{"compound": "gas-phase ligand exchange WH2Cp2 + AlH3 → WH3Cp + AlH2Cp", "method": "ωB97X-D3(BJ)", "reacting W-C bond length in reactant 1 [Å]": 2.22, "Mayer bond order (MBO) of the reactive W–C bond in the first reactant": 2.46, "W Hirshfeld charge (first reactant) [e]": 0.17, "R_Al–H (reacting bond in reactant 2) [Å]": 1.59, "Al–H Mayer bond order in the second reactant (reacting bond)": 0.95, "Al Hirshfeld charge (reactant 2) [e]": 0.49}
{"compound": "gaseous TiF(NMe2)⁻", "system": "doublet, anion of: (dimethylamido)fluorotitanium", "method": "ωB97M-V//ωB97X-D3(BJ)", "quartet–doublet electronic energy gap (E_Q − E_D) [eV]": 0.40}